DFT results

| Compound | Space group | Theory | Magnetic moment [μ_B/atom] |
|---|---|---|---|
| TlGeTe₂ | P4̄2₁m, No. 113 | r²SCAN+rVV10 | 0.0 |